ZrCl4 adsorbate on pristine zb ZnS(110), no passivation, coverage 0.82 per nm², intact | r2SCAN+rVV10 | shortest bond from adsorbate Zr to surface Zn 3.08 Å | shortest bond from adsorbate Zr to surface S 2.85 Å | shortest bond from adsorbate Cl to surface Zn 2.38 Å | largest Δd(Zr-Cl) on adsorption 0.194 Å